Relaxed structures from a DFT study of these cases:
- Ca on Ga's site with added H near the interface of Al2O3 on GaN(0001)
- Ca on Ga's site near the interface of Al2O3 on GaN(0001)

They can include metastable forms and reference structures, such as a clean host or a free molecule. Learned potentials proposed many of the starting structures, and made any amorphous part.

A periodic cell (Al52CaGa74H5N75O79, charge +1, net moment 1 μB), relaxed in r2SCAN:
286
Lattice="11.4785 0 0 -0.4415 11.47 0 -0.3313 -0.3754 23.6772" pbc="T T T"
N 7.866 5.498 0.032
N 0.798 10.088 0.028
N 8.744 2.459 0.104
N 2.531 4.008 0.058
N 10.956 4.785 0.115
N 6.968 8.552 0.14
N 6.547 0.173 0.211
N 0.338 1.687 0.174
N 4.755 6.263 0.158
N 1.687 7.061 0.236
N 3.911 9.365 0.183
N 10.049 7.833 0.287
N 9.159 10.889 0.28
Ga 5.17 1.485 0.648
Ga 2.159 2.199 0.674
Ga 7.361 3.739 0.664
Ga 4.314 4.468 0.735
Ga 2.548 10.628 0.729
Ga 8.304 0.734 0.839
Ga 10.479 3.009 0.757
Ga 1.228 5.241 0.782
Ga 9.581 6.003 0.793
Ga 6.56 6.75 0.762
Ga 3.484 7.567 0.795
Ga 0.347 8.356 0.821
Ga 5.68 9.831 0.805
Ga 10.971 11.338 0.785
Ga 8.687 9.083 0.874
N 5.2 1.448 2.637
N 2.113 2.209 2.642
N 10.505 2.973 2.708
N 7.401 3.731 2.663
N 4.311 4.489 2.699
N 1.23 5.26 2.724
N 9.615 6.013 2.741
N 6.534 6.789 2.723
N 3.442 7.554 2.73
N 5.664 9.858 2.741
N 2.549 10.623 2.7
N 10.96 11.375 2.729
N 8.292 0.695 2.766
N 0.359 8.329 2.756
N 8.726 9.091 2.794
Ga 6.513 0.188 3.347
Ga 3.443 0.957 3.287
Ga 0.36 1.702 3.336
Ga 5.647 3.219 3.313
Ga 2.551 3.978 3.34
Ga 7.844 5.5 3.346
Ga 4.767 6.27 3.34
Ga 3.889 9.342 3.316
Ga 8.732 2.487 3.354
Ga 10.945 4.75 3.37
Ga 1.678 7.038 3.368
Ga 10.059 7.801 3.369
Ga 6.964 8.568 3.392
Ga 0.795 10.109 3.385
Ga 9.181 10.884 3.378
N 3.444 0.966 5.246
N 6.517 0.18 5.304
N 0.356 1.702 5.291
N 8.743 2.469 5.315
N 5.649 3.23 5.278
N 2.544 3.98 5.304
N 10.943 4.749 5.328
N 7.847 5.516 5.299
N 4.761 6.286 5.3
N 1.674 7.026 5.31
N 10.056 7.803 5.313
N 6.973 8.585 5.341
N 3.903 9.325 5.273
N 0.808 10.103 5.344
N 9.183 10.876 5.324
Ga 2.621 10.634 5.782
Ga 8.292 0.68 5.938
Ga 5.197 1.46 5.923
Ga 2.108 2.201 5.947
Ga 7.41 3.739 5.933
Ga 4.315 4.498 5.909
Ga 9.608 6.021 5.946
Ga 6.531 6.792 5.935
Ga 3.426 7.552 5.922
Ga 5.648 9.866 5.936
Ga 11.386 -0.073 5.967
Ga 10.511 2.962 5.962
Ga 1.225 5.251 5.968
Ga 0.344 8.292 5.966
Ga 8.755 9.088 5.955
H 1.646 10.945 7.612
N 2.632 10.747 7.787
N 11.34 -0.013 7.885
N 8.261 0.672 7.899
N 5.192 1.479 7.88
N 2.098 2.187 7.927
N 10.501 2.967 7.93
N 7.405 3.737 7.886
N 4.305 4.516 7.861
N 1.215 5.202 7.949
N 9.56 5.979 7.902
N 6.523 6.817 7.887
N 3.392 7.571 7.889
N 0.283 8.099 7.86
N 8.757 9.089 7.92
N 5.59 9.883 7.898
Ga 6.497 0.208 8.536
Ga 8.726 2.453 8.52
Ga 5.64 3.255 8.49
Ga 2.57 3.963 8.534
Ga 7.813 5.515 8.545
Ga 4.754 6.303 8.475
Ga 1.644 6.988 8.548
Ga 6.967 8.618 8.497
Ga 3.843 9.335 8.519
Ga 9.177 10.905 8.529
Ga 3.475 1.015 8.596
Ga 0.323 1.685 8.597
Ga 10.889 4.747 8.562
Ga 10.028 7.722 8.552
Ca 0.622 9.929 8.99
N 5.62 3.256 10.419
N 4.765 6.329 10.403
N 6.983 8.67 10.435
N 6.472 0.247 10.488
N 8.727 2.448 10.465
N 2.595 3.969 10.505
N 10.865 4.748 10.548
N 7.798 5.53 10.515
N 10.074 7.752 10.541
N 3.796 9.391 10.468
N 9.232 10.88 10.51
N 3.381 0.907 10.554
N 0.336 1.643 10.632
N 1.671 7.035 10.572
Ga 7.38 3.716 11.047
Ga 1.214 5.201 11.012
Ga 5.625 9.919 11.033
Ga 10.452 2.945 11.133
Ga 4.372 4.56 11.064
Ga 6.503 6.87 11.061
Ga 3.47 7.581 11.09
Ga 8.774 9.106 11.093
Ga 8.262 0.671 11.156
Ga 5.151 1.53 11.17
Ga 2.117 2.219 11.221
N 0.78 9.99 11.205
Ga 9.514 6.006 11.274
Ga 11.309 -0.088 11.412
Ga 0.296 8.111 11.434
Ga 2.603 10.639 11.374
H 8.334 0.58 12.69
O 1.085 5.017 12.846
O 6.61 7.387 12.822
O 4.808 1.931 12.937
O 7.311 3.362 12.868
O 4.775 4.771 12.906
O 3.894 7.51 12.885
O 9.119 8.966 12.926
O 5.354 9.977 12.854
O 1.83 2.438 13.059
O 10.378 2.986 13.073
O 9.049 6.135 13.142
O -0.228 10.748 13.165
O 2.625 10.878 13.22
O 0.218 7.803 13.289
Al 5.599 3.306 13.746
Al 8.163 7.678 13.663
Al 0.484 3.573 13.798
Al 5.328 8.36 13.806
Al 8.711 2.902 13.891
Al 4.048 6.059 13.911
Al 0.852 6.323 14.012
Al 4.257 10.866 13.965
Al 10.571 9.165 14.172
Al 1.183 11.177 14.429
Al 2.821 2.424 14.56
O 8.63 1.324 14.745
O -0.299 5.192 14.845
O 2.465 6.164 14.764
O 6.987 8.619 14.847
Al 9.34 5.729 14.932
O 5.506 0.501 15.037
O 4.118 3.597 15.004
O 5.109 6.847 15.047
O 4.324 9.409 14.99
O 9.649 7.636 15.121
O 0.384 0.797 15.188
O 6.644 2.985 15.228
O 8.962 4.014 15.186
O 9.439 10.257 15.239
O 2.984 0.797 15.319
O 0.71 9.635 15.27
Al 10.115 0.521 15.402
O 1.341 3.157 15.361
Al 7.008 1.191 15.609
O 7.543 5.948 15.663
Al 7.952 9.646 15.957
Al 6.51 7.318 16.134
Al 7.453 4.228 16.295
Al 4.474 0.865 16.537
Al 2.452 6.509 16.502
O 7.24 11.103 16.561
Al 0.617 2 16.657
Al 4.338 3.973 16.738
Al -0.138 5.093 16.652
Al 4.096 9.169 16.68
O 10.302 1.499 16.843
O 0.749 6.573 16.798
O 2.617 8.227 16.834
Al 0.976 9.047 16.912
O 9.743 5.831 16.968
Al 9.607 7.613 17.052
O 7.959 8.277 17.092
O 6.141 1.457 17.224
O 3.81 2.393 17.32
O 5.917 4.54 17.37
O 3.214 5.221 17.42
O 5.335 8.045 17.353
O 10.756 8.904 17.448
O 0.047 3.593 17.523
O 3.982 10.762 17.467
O 8.494 3.835 17.778
Al 7.129 0.369 18.091
O 1.481 1.39 18.121
Al 9.516 2.462 18.056
O 1.553 9.842 18.476
Al 9.06 5.366 18.709
O 8.478 1.183 18.774
Al 3.337 2.339 19.024
O 9.688 7.223 19.01
Al 5.075 7.676 19.071
Al 10.269 9.315 19.131
Al 1.531 -0.022 19.199
Al 5.898 4.648 19.206
O 8.677 10.128 19.347
O 5.901 10.789 19.257
O -0.633 11.026 19.315
Al 0.315 3.469 19.388
O 2.147 3.679 19.375
Al 2.921 5.331 19.378
O 4.644 6.011 19.42
O 1.657 6.646 19.427
O 3.746 8.81 19.419
Al 4.089 10.65 19.37
O 10.548 2.21 19.501
O 10.707 4.966 19.453
O 3.394 0.602 19.593
Al 9.861 0.504 19.686
O 4.835 3.273 19.683
O 7.536 5.217 19.709
Al 1.942 8.447 19.656
Al -0.204 6.671 19.831
O 6.506 8.091 19.935
Al 7.113 9.687 19.867
O 0.111 8.503 20.085
O 1.583 -0.285 21.131
O 6.737 2.076 21.341
O 0.531 3.62 21.306
O 3.037 5.155 21.298
O 3.976 10.62 21.32
O 9.328 0.631 21.415
O 3.405 2.288 21.526
O 5.809 4.777 21.528
O 2.041 8.643 21.471
Al 5.254 2.941 21.561
O 8.961 3.858 21.574
O 10.786 6.32 21.563
O 7.24 9.76 21.634
Al 3.163 0.457 21.67
Al 7.605 5.135 21.653
O 8.026 6.922 21.723
O 4.832 7.645 21.734
O 10.023 9.265 21.733
Al 2.235 3.649 21.845
Al 0.476 9.592 21.763
Al 8.351 2.133 21.895
Al 10.605 4.517 21.912
Al 6.635 8.068 21.884
Al 4.48 5.899 21.975
Al 3.667 9.002 22.007
Al 9.629 7.529 22.142
Al 8.763 10.479 22.141
H -0.023 1.289 22.83
H 6.258 -0.231 22.867
H 1.349 6.713 22.893
N 3.097 0.513 23.639
N 5.265 2.868 23.635

A periodic cell (Al52CaGa74H5N75O79, charge +2), relaxed in r2SCAN:
286
Lattice="11.4785 0 0 -0.4415 11.47 0 -0.3313 -0.3754 23.6772" pbc="T T T"
N 2.524 4.014 0.048
N 7.857 5.503 0.037
N 0.792 10.091 0.031
N 8.732 2.466 0.101
N 10.946 4.794 0.103
N 6.961 8.554 0.143
N 6.535 0.177 0.209
N 0.328 1.695 0.169
N 4.748 6.266 0.164
N 1.68 7.068 0.237
N 3.903 9.367 0.181
N 10.042 7.839 0.29
N 9.148 10.897 0.277
Ga 5.155 1.489 0.642
Ga 2.153 2.207 0.659
Ga 10.468 3.021 0.74
Ga 7.346 3.745 0.657
Ga 4.302 4.472 0.73
Ga 2.54 10.631 0.722
Ga 8.291 0.741 0.826
Ga 1.219 5.248 0.769
Ga 9.573 6.01 0.785
Ga 6.55 6.754 0.761
Ga 3.477 7.573 0.795
Ga 0.339 8.362 0.817
Ga 5.669 9.834 0.799
Ga 10.962 11.345 0.772
Ga 8.679 9.088 0.866
N 5.188 1.451 2.638
N 2.108 2.219 2.634
N 10.494 2.989 2.696
N 7.391 3.738 2.663
N 4.303 4.494 2.7
N 1.226 5.273 2.72
N 9.61 6.024 2.74
N 6.528 6.791 2.724
N 3.437 7.56 2.734
N 5.657 9.861 2.738
N 2.541 10.628 2.7
N 10.95 11.386 2.721
N 8.277 0.705 2.756
N 0.355 8.338 2.758
N 8.721 9.093 2.788
Ga 6.503 0.19 3.343
Ga 3.432 0.959 3.287
Ga 0.353 1.718 3.312
Ga 8.725 2.494 3.346
Ga 5.639 3.22 3.313
Ga 2.544 3.985 3.338
Ga 7.843 5.504 3.346
Ga 4.763 6.273 3.343
Ga 3.883 9.348 3.325
Ga 10.944 4.761 3.366
Ga 1.675 7.048 3.377
Ga 10.059 7.809 3.371
Ga 6.96 8.57 3.388
Ga 0.789 10.118 3.379
Ga 9.167 10.888 3.356
N 6.501 0.185 5.297
N 3.424 0.977 5.251
N 0.342 1.736 5.263
N 8.733 2.48 5.306
N 5.638 3.229 5.28
N 2.534 3.995 5.303
N 10.942 4.77 5.322
N 7.848 5.521 5.299
N 4.759 6.291 5.301
N 1.67 7.051 5.323
N 10.063 7.818 5.32
N 6.971 8.586 5.333
N 3.889 9.343 5.276
N 0.785 10.131 5.342
N 9.152 10.886 5.298
Ga 2.594 10.662 5.814
Ga 11.351 -0.035 5.91
Ga 8.27 0.695 5.93
Ga 5.179 1.458 5.927
Ga 2.088 2.217 5.943
Ga 7.397 3.747 5.936
Ga 4.307 4.504 5.913
Ga 6.528 6.797 5.941
Ga 3.433 7.567 5.94
Ga 5.644 9.868 5.94
Ga 10.495 2.989 5.951
Ga 1.221 5.275 5.983
Ga 9.605 6.038 5.953
Ga 0.341 8.32 5.994
Ga 8.748 9.099 5.953
H 1.963 9.837 7.71
N 11.156 0.147 7.789
N 2.668 10.574 7.796
N 8.214 0.707 7.885
N 5.121 1.425 7.881
N 2.071 2.181 7.919
N 10.475 3.019 7.913
N 7.384 3.738 7.885
N 4.303 4.498 7.858
N 9.582 6.018 7.904
N 6.541 6.808 7.886
N 3.434 7.564 7.898
N 0.353 8.243 7.912
N 8.787 9.1 7.911
N 5.676 9.867 7.892
N 1.224 5.243 7.956
Ga 8.715 2.469 8.525
Ga 5.616 3.217 8.494
Ga 2.569 3.968 8.542
Ga 4.773 6.28 8.487
Ga 7.013 8.596 8.514
Ga 9.091 10.925 8.535
Ga 6.474 0.198 8.551
Ga 3.388 0.932 8.591
Ga 0.29 1.757 8.602
Ga 10.903 4.783 8.582
Ga 7.832 5.516 8.558
Ga 1.673 7.046 8.586
Ga 10.086 7.761 8.575
Ga 3.967 9.306 8.559
Ca 0.45 10.243 8.969
N 5.627 3.227 10.414
N 4.792 6.302 10.408
N 7.017 8.651 10.444
N 6.49 0.232 10.495
N 3.375 0.866 10.536
N 8.742 2.436 10.46
N 2.605 3.944 10.502
N 7.819 5.511 10.518
N 10.096 7.735 10.544
N 3.864 9.361 10.491
N 9.269 10.865 10.499
N 0.341 1.612 10.617
N 10.882 4.735 10.552
N 1.706 7.008 10.582
Ga 7.387 3.698 11.047
Ga 1.234 5.188 11.022
Ga 10.465 2.929 11.145
Ga 4.385 4.536 11.069
Ga 6.524 6.852 11.079
Ga 3.501 7.561 11.1
Ga 8.803 9.09 11.104
Ga 5.665 9.901 11.068
N 0.81 9.965 11.1
Ga 8.287 0.659 11.161
Ga 5.144 1.501 11.164
Ga 2.123 2.19 11.216
Ga 9.534 6 11.288
Ga 0.338 8.133 11.4
Ga 2.6 10.578 11.353
Ga -0.126 -0.139 11.475
H 8.374 0.552 12.691
O 1.098 5.008 12.849
O 6.623 7.38 12.833
O 4.785 1.924 12.924
O 7.318 3.328 12.859
O 4.797 4.76 12.903
O 3.92 7.5 12.892
O 9.124 8.968 12.934
O 5.377 9.981 12.877
O 1.826 2.417 13.044
O 10.389 2.98 13.075
O 9.06 6.127 13.144
O -0.269 10.78 13.234
O 2.618 10.849 13.202
O 0.223 7.803 13.264
Al 5.605 3.284 13.743
Al 8.178 7.676 13.678
Al 0.498 3.571 13.802
Al 5.34 8.361 13.82
Al 8.718 2.891 13.9
Al 4.07 6.048 13.912
Al 0.865 6.332 14
Al 4.246 10.867 13.967
Al 10.581 9.172 14.177
Al 1.186 11.145 14.446
Al 2.837 2.394 14.535
O 8.652 1.31 14.747
O 2.48 6.155 14.752
O -0.277 5.197 14.852
Al 9.357 5.725 14.935
O 6.992 8.614 14.856
O 5.526 0.5 15.025
O 4.128 3.578 14.991
O 4.326 9.409 14.994
O 5.115 6.838 15.063
O 9.644 7.63 15.121
O 6.664 2.976 15.215
O 8.97 4.014 15.183
O 0.427 0.767 15.267
O 3.02 0.767 15.292
O 1.365 3.137 15.346
O 0.719 9.589 15.27
O 9.446 10.253 15.268
Al 10.148 0.517 15.417
Al 7.027 1.18 15.605
O 7.558 5.95 15.676
Al 7.953 9.646 15.965
Al 6.517 7.316 16.145
Al 7.453 4.229 16.285
Al 4.492 0.862 16.524
Al 2.485 6.519 16.483
O 7.235 11.098 16.57
Al 0.636 2.03 16.674
Al 4.327 3.965 16.724
Al -0.102 5.14 16.656
Al 4.112 9.179 16.684
O 10.31 1.56 16.83
O 0.765 6.655 16.756
O 2.656 8.221 16.85
Al 0.972 8.958 16.902
O 9.768 5.833 16.979
Al 9.595 7.611 17.053
O 7.956 8.279 17.105
O 6.148 1.465 17.216
O 3.804 2.382 17.302
O 5.906 4.534 17.352
O 3.195 5.208 17.414
O 5.347 8.053 17.362
O 0.127 3.65 17.529
O 10.746 8.894 17.451
O 3.995 10.769 17.475
O 8.486 3.845 17.777
Al 7.115 0.365 18.09
Al 9.478 2.457 18.058
O 1.503 1.426 18.161
O 1.543 9.821 18.465
Al 9.055 5.368 18.714
O 8.469 1.171 18.775
Al 3.292 2.322 18.991
O 9.676 7.211 19.022
Al 5.072 7.676 19.073
Al 10.275 9.329 19.12
Al 1.537 -0.036 19.189
Al 5.883 4.639 19.182
O 5.902 10.787 19.266
O -0.631 11.041 19.293
Al 0.312 3.472 19.385
O 2.148 3.683 19.413
Al 2.913 5.334 19.375
O 4.636 6.01 19.414
O 1.638 6.645 19.418
O 3.745 8.809 19.441
O 8.685 10.13 19.373
Al 4.092 10.649 19.375
O 10.534 2.222 19.483
O 10.688 4.958 19.491
O 3.392 0.593 19.602
Al 9.862 0.51 19.685
O 4.818 3.268 19.67
O 7.518 5.213 19.705
Al 1.936 8.445 19.654
Al -0.218 6.675 19.841
O 6.502 8.089 19.943
Al 7.115 9.683 19.867
O 0.099 8.51 20.092
O 1.577 -0.293 21.129
O 6.721 2.068 21.346
O 0.517 3.603 21.314
O 3.024 5.171 21.303
O 3.976 10.621 21.332
O 9.328 0.641 21.416
O 3.405 2.285 21.54
Al 5.236 2.939 21.534
O 5.796 4.771 21.539
O 2.032 8.634 21.475
O 8.943 3.86 21.575
Al 7.589 5.135 21.636
O 10.787 6.33 21.577
O 7.234 9.76 21.639
Al 3.159 0.456 21.657
O 8.018 6.918 21.729
O 4.829 7.642 21.744
O 10.02 9.27 21.75
Al 2.229 3.65 21.817
Al 0.469 9.587 21.756
Al 8.338 2.136 21.885
Al 10.594 4.522 21.884
Al 6.629 8.067 21.877
Al 4.473 5.899 21.975
Al 3.66 8.999 21.996
Al 9.621 7.534 22.139
Al 8.757 10.484 22.131
H -0.031 1.299 22.824
H 6.238 -0.227 22.864
H 1.344 6.724 22.893
N 3.087 0.514 23.638
N 5.256 2.87 23.641

A periodic cell (Al52CaGa74H5N75O79, charge +2), relaxed in r2SCAN:
286
Lattice="11.4785 0 0 -0.4415 11.47 0 -0.3313 -0.3754 23.6772" pbc="T T T"
N 7.852 5.497 0.034
N 0.789 10.087 0.042
N 8.729 2.462 0.097
N 2.521 4.003 0.064
N 10.944 4.788 0.095
N 6.952 8.554 0.147
N 6.527 0.171 0.225
N 0.33 1.685 0.185
N 4.743 6.263 0.162
N 3.895 9.367 0.19
N 1.678 7.065 0.251
N 10.04 7.834 0.293
N 9.148 10.894 0.282
Ga 5.146 1.483 0.659
Ga 2.155 2.195 0.678
Ga 10.465 3.015 0.735
Ga 7.343 3.739 0.652
Ga 4.302 4.469 0.732
Ga 2.533 10.624 0.741
Ga 8.287 0.738 0.824
Ga 1.214 5.239 0.767
Ga 9.569 6.001 0.775
Ga 6.547 6.75 0.756
Ga 3.479 7.573 0.801
Ga 0.335 8.36 0.826
Ga 5.659 9.827 0.815
Ga 10.961 11.335 0.787
Ga 8.672 9.085 0.86
N 5.169 1.437 2.661
N 2.113 2.199 2.657
N 10.492 2.978 2.694
N 7.386 3.725 2.661
N 4.302 4.489 2.702
N 1.224 5.254 2.718
N 9.605 6.005 2.73
N 6.525 6.784 2.721
N 3.44 7.561 2.746
N 2.522 10.613 2.73
N 10.947 11.372 2.746
N 8.27 0.699 2.756
N 0.349 8.328 2.776
N 8.71 9.088 2.783
N 5.638 9.852 2.76
Ga 6.497 0.184 3.348
Ga 3.421 0.93 3.337
Ga 0.351 1.712 3.317
Ga 8.723 2.485 3.347
Ga 5.634 3.21 3.313
Ga 2.547 3.971 3.341
Ga 7.835 5.491 3.337
Ga 4.764 6.265 3.343
Ga 10.038 7.792 3.348
Ga 10.941 4.748 3.363
Ga 1.68 7.027 3.359
Ga 6.952 8.561 3.386
Ga 3.865 9.35 3.366
Ga 0.778 10.105 3.42
Ga 9.154 10.88 3.354
N 6.498 0.181 5.3
N 3.406 0.915 5.319
N 0.346 1.735 5.267
N 8.737 2.473 5.308
N 5.634 3.217 5.278
N 2.545 3.972 5.305
N 10.944 4.758 5.32
N 7.837 5.506 5.29
N 4.761 6.283 5.301
N 1.687 7.01 5.301
N 10.026 7.787 5.292
N 6.963 8.58 5.333
N 3.855 9.354 5.338
N 9.132 10.88 5.296
N 0.734 10.093 5.429
Ga 11.303 -0.005 5.918
Ga 8.261 0.694 5.939
Ga 5.178 1.45 5.936
Ga 7.396 3.735 5.936
Ga 4.313 4.496 5.917
Ga 9.592 6.01 5.946
Ga 6.531 6.79 5.939
Ga 3.434 7.551 5.943
Ga 0.314 8.218 5.929
Ga 8.744 9.09 5.946
Ga 5.644 9.868 5.941
Ga 2.093 2.203 5.966
Ga 10.498 2.983 5.968
Ga 1.228 5.244 5.982
Ga 2.525 10.611 5.957
N 11.123 0.21 7.799
N 0.29 7.934 7.816
N 8.224 0.712 7.889
N 5.198 1.48 7.879
N 2.1 2.192 7.931
N 10.499 3.016 7.924
N 7.411 3.738 7.882
N 4.326 4.504 7.862
N 1.246 5.202 7.949
N 9.562 5.961 7.894
N 6.56 6.813 7.884
N 3.451 7.555 7.893
N 8.835 9.101 7.907
N 5.718 9.872 7.886
N 2.749 10.669 7.96
Ga 8.74 2.47 8.539
Ga 5.658 3.244 8.51
Ga 4.797 6.282 8.494
Ga 7.045 8.6 8.516
Ca 0.397 9.998 8.476
Ga 6.493 0.206 8.566
Ga 3.489 1.028 8.62
Ga 0.327 1.75 8.645
Ga 2.599 3.96 8.562
Ga 10.919 4.77 8.59
Ga 7.827 5.503 8.569
Ga 1.722 6.986 8.595
Ga 10.038 7.678 8.591
Ga 4.029 9.279 8.553
Ga 9.097 10.946 8.573
H 2.285 10.435 8.836
N 5.652 3.251 10.426
N 4.81 6.314 10.409
N 7.027 8.662 10.439
N 6.506 0.244 10.5
N 8.759 2.449 10.471
N 2.626 3.964 10.513
N 7.834 5.527 10.522
N 10.101 7.745 10.534
N 3.894 9.365 10.476
N 9.254 10.885 10.507
N 3.42 0.92 10.552
N 0.365 1.644 10.627
N 10.896 4.748 10.554
N 1.729 7.011 10.563
N 0.852 9.999 10.702
Ga 1.244 5.206 11.028
Ga 7.41 3.717 11.066
Ga 4.4 4.554 11.086
Ga 6.536 6.866 11.087
Ga 3.514 7.578 11.102
Ga 8.808 9.111 11.1
Ga 5.67 9.916 11.08
Ga 8.304 0.671 11.186
Ga 5.173 1.522 11.189
Ga 2.141 2.21 11.239
Ga 10.487 2.934 11.163
Ga 9.553 6.018 11.301
Ga 0.38 8.234 11.302
Ga 2.562 10.596 11.274
Ga -0.468 11.268 11.349
H 8.337 0.585 12.714
O 1.112 5.035 12.849
O 6.62 7.4 12.835
O 4.818 1.946 12.94
O 7.333 3.363 12.876
O 4.8 4.784 12.914
O 3.912 7.506 12.891
O 9.11 8.973 12.921
O 5.366 9.995 12.882
O 1.84 2.458 13.064
O 10.398 3.01 13.083
O 9.052 6.133 13.138
O 2.594 10.852 13.134
O 0.239 7.851 13.187
O -0.257 10.765 13.154
Al 8.176 7.688 13.683
Al 5.615 3.313 13.758
Al 0.504 3.606 13.813
Al 5.328 8.378 13.823
Al 8.731 2.905 13.906
Al 4.051 6.064 13.928
Al 0.854 6.382 13.966
Al 4.205 10.886 13.955
Al 10.592 9.225 14.104
Al 1.152 11.163 14.358
Al 2.831 2.42 14.563
O 8.659 1.325 14.748
O -0.28 5.228 14.831
O 2.454 6.197 14.762
Al 9.35 5.736 14.928
O 6.986 8.628 14.859
O 5.536 0.488 15.016
O 4.125 3.612 14.994
O 4.287 9.419 14.982
O 5.109 6.858 15.062
O 9.648 7.629 15.105
O 0.431 0.795 15.232
O 3.037 0.767 15.249
O 6.665 2.985 15.226
O 8.985 4.02 15.197
O 0.72 9.626 15.243
O 9.448 10.255 15.241
Al 10.154 0.514 15.39
O 1.355 3.167 15.374
Al 7.03 1.18 15.601
O 7.546 5.95 15.661
Al 7.963 9.652 15.961
Al 6.518 7.324 16.14
Al 7.462 4.232 16.295
Al 4.499 0.856 16.508
Al 2.443 6.514 16.506
Al -0.132 5.094 16.639
O 7.248 11.104 16.57
Al 0.621 2.006 16.665
Al 4.338 3.978 16.729
Al 4.089 9.173 16.672
O 10.312 1.493 16.847
O 0.75 6.563 16.842
O 2.613 8.231 16.852
Al 0.98 9.071 16.895
O 9.749 5.831 16.973
Al 9.621 7.615 17.029
O 7.972 8.279 17.096
O 6.144 1.46 17.211
O 3.804 2.384 17.277
O 5.915 4.541 17.362
O 3.215 5.222 17.421
O 5.337 8.06 17.358
O 10.764 8.907 17.44
O 0.035 3.601 17.531
O 3.983 10.767 17.466
O 8.492 3.838 17.785
Al 9.516 2.462 18.05
Al 7.125 0.376 18.089
O 1.511 1.426 18.154
O 1.553 9.855 18.476
Al 9.056 5.372 18.708
O 8.473 1.188 18.779
Al 3.27 2.32 18.959
O 9.693 7.223 19.014
Al 5.068 7.682 19.069
Al 10.269 9.319 19.114
Al 1.529 -0.02 19.209
Al 5.881 4.643 19.188
O 5.899 10.797 19.261
O -0.634 11.035 19.3
Al 0.305 3.469 19.39
O 2.133 3.687 19.383
Al 2.915 5.332 19.375
O 4.638 6.017 19.432
O 1.654 6.65 19.445
O 3.743 8.817 19.439
O 8.681 10.129 19.375
Al 4.087 10.657 19.365
O 10.544 2.209 19.503
O 10.686 4.958 19.5
O 3.389 0.605 19.608
Al 9.857 0.507 19.683
O 4.799 3.274 19.663
O 7.519 5.221 19.706
Al 1.937 8.453 19.652
Al -0.205 6.678 19.831
O 6.495 8.097 19.945
Al 7.108 9.692 19.869
O 0.105 8.518 20.088
O 1.571 -0.281 21.143
O 6.714 2.071 21.345
O 0.523 3.603 21.317
O 3.025 5.153 21.307
O 3.975 10.626 21.335
O 9.323 0.637 21.418
Al 5.226 2.937 21.524
O 5.794 4.766 21.537
O 2.031 8.645 21.478
O 3.403 2.285 21.559
O 8.941 3.859 21.574
Al 7.588 5.134 21.63
O 10.791 6.334 21.574
O 7.232 9.762 21.643
Al 3.16 0.457 21.663
O 8.016 6.921 21.734
Al 2.228 3.643 21.836
O 4.824 7.645 21.752
O 10.022 9.268 21.756
Al 0.467 9.59 21.757
Al 8.335 2.134 21.877
Al 10.594 4.524 21.87
Al 6.624 8.07 21.877
Al 4.47 5.898 21.967
Al 3.657 9.005 22.002
Al 9.623 7.532 22.138
Al 8.758 10.482 22.132
H -0.021 1.282 22.84
H 6.223 -0.236 22.88
H 1.341 6.725 22.907
N 3.083 0.505 23.654
N 5.251 2.861 23.651
